DFT results

We ran transition-state theory on optB88-vdW//r2SCAN+rVV10 on the reaction OH* + BuNH2 → C4H10N* + H2O (BuNH2 = butylamine) on model SiOCH: methylated a-SiO2, 2.8 Si-CH3 nm⁻², 1.4 OH nm⁻² (1.45 nm² surface unit cell, gas-phase pressure of 10 Pa) (remark: not checked against measurements; one patch of a glass that a learned potential made; the slab may have a lower form) and found that its Arrhenius activation energy for desorption of the gaseous product at 250 °C is 0.33 eV and its common logarithm of k_des in s⁻¹ for the volatile product at 250 °C is 11.8.
When the reaction Ru(tmm)(CO)3 → Ru(tmm)(CO)2* + CO (Ru(tmm)(CO)3 = tricarbonyl(trimethylenemethane)ruthenium) on beta-Si3N4 (0001) with 6.0 OH and 6.0 NH groups per nm² (1.50 nm² surface unit cell, gas-phase pressure of 10 Pa) is calculated with transition-state theory on optB88-vdW//r2SCAN+rVV10 (remark: not checked against measurements; the slab has a lower form; with estimated vibrations), the Arrhenius activation energy for desorption of the gaseous product at 250 °C is 0.22 eV and the common logarithm of k_des in s⁻¹ for the volatile product at 250 °C is 11.4.
We ran transition-state theory on HSE06-D3(BJ)//r2SCAN+rVV10 on the reaction BuPO3H2* → BuPO3H2 at a full inhibitor layer of butylphosphonic acid (bound by BuPO3H2 + OH* → PC4H10O3* + H2O; 3.4 per nm²) on amorphous TiO2 with 4.1 OH per 100 Å² of surface (in-plane cell area 1.46 nm²) (remark: r2SCAN+rVV10 missed its lab check on layers' densities and losses; one patch of a glass that a learned potential made; with estimated vibrations) and found that its Arrhenius activation energy for desorption of the gaseous product at 250 °C is 1.57 eV and its common logarithm of k_des in s⁻¹ for the volatile product at 250 °C is 4.5.
We ran transition-state theory on HSE06-D3(BJ)//r2SCAN+rVV10 on the reaction Ru(C6H6)(chd) → Ru(C6H6)* + chd (Ru(C6H6)(chd) = (benzene)(1,3-cyclohexadiene)ruthenium) on AlN(0001) with 3/4 ML NH2 and 1/4 ML NH3 on the top-layer Al atoms (1.00 nm² surface unit cell, gas-phase pressure of 10 Pa) (remark: not checked against measurements; the polar slab has an unscreened field) and found that its Arrhenius activation energy for desorption of the gaseous product at 250 °C is 0.59 eV and its common logarithm of k_des in s⁻¹ for the volatile product at 250 °C is 10.7.
When the reaction O-H* + MoCp2H2 → O-MoH2(C5H5)* + CpH (MoCp2H2 = bis(cyclopentadienyl)dihydridomolybdenum) on amorphous Al2O3 with 7.2 OH per 100 Å² of surface (1.11 nm² surface unit cell, gas-phase pressure of 10 Pa) is calculated with transition-state theory on rev-vdW-DF2//r2SCAN+rVV10 (remark: not checked against measurements; one patch of a glass that a learned potential made; the slab has a lower form), the Arrhenius activation energy for desorption of the gaseous product at 250 °C is 0.50 eV and the common logarithm of k_des in s⁻¹ for the volatile product at 250 °C is 13.0.
We ran transition-state theory on rev-vdW-DF2//r2SCAN+rVV10 on the reaction [C4H10O3P]H* + Hf(NEtMe)4 → [C4H10O3P]Hf(NEtMe)3* + HNEtMe (Hf(NEtMe)4 = tetrakis(ethylmethylamido)hafnium) at a full inhibitor layer of butylphosphonic acid (bound by BuPO3H2 + OH* → PC4H10O3* + H2O; 3.3 per nm²) on amorphous HfO2 with 6.7 OH per nm² (1.19 nm² cell, gas at 10 Pa) (remark: not checked against measurements; one patch of a glass that a learned potential made; with estimated vibrations) and found that its Arrhenius activation energy for desorption of the gaseous product at 250 °C is 0.49 eV and its common logarithm of k_des in s⁻¹ for the volatile product at 250 °C is 11.8.
We ran transition-state theory on r2SCAN+rVV10 on the reaction O-H* + Zr(NMe2)4 → O-Zr(NMe2)3* + HNMe2 (Zr(NMe2)4 = tetrakis(dimethylamido)zirconium) at a full inhibitor layer of (dimethylamino)trimethylsilane (bound by SiMe3(NMe2) + H* → SiC3H9* + C2H7N; 3.0 per nm²), less one molecule per cell, on hydroxylated monoclinic ZrO2 (-111) surface with a bridging OH density of 4.5 nm⁻² (1.33 nm² surface unit cell, gas-phase pressure of 10 Pa) (remark: not checked against measurements; with estimated vibrations) and found that its Arrhenius activation energy for desorption of the gaseous product at 250 °C is 0.63 eV, its log10(ν_des / s⁻¹) of the gaseous product at 250 °C is 18.9 and its common logarithm of k_des in s⁻¹ for the volatile product at 250 °C is 12.8.
When the reaction OH* + BuSH → SBu* + H2O (BuSH = butanethiol) on hydroxylated hexagonal La2O3(0001), with 10.0 OH per nm² (1.20 nm² cell, gas at 10 Pa) is calculated with transition-state theory on optB88-vdW//r2SCAN+rVV10 (remark: not checked against measurements; an upper limit; the slab has a lower form; the surface has many forms, and lower ones may exist), the Arrhenius activation energy for desorption of the gaseous product at 250 °C is 0.74 eV and the common logarithm of k_des in s⁻¹ for the volatile product at 250 °C is 9.2.
We ran transition-state theory on r2SCAN+rVV10 on the reaction [C2H5O]* + HfCl4 → Cl* + [C2H5O]HfCl3 at a full inhibitor layer of ethanol (bound by EtOH + OH* → C2H5O* + H2O; 4.7 per nm²) on amorphous Ta2O5 with 4.7 OH per 100 Å² of surface (1.27 nm² surface unit cell, gas-phase pressure of 10 Pa) (remark: not checked against measurements; in the adsorbed product the ligand only bridges to the surface; one patch of a glass that a learned potential made; the slab has a lower form; with estimated vibrations) and found that its Arrhenius activation energy for desorption of the gaseous product at 250 °C is 1.24 eV, its log10(ν_des / s⁻¹) of the gaseous product at 250 °C is 19.3 and its common logarithm of k_des in s⁻¹ for the volatile product at 250 °C is 7.3.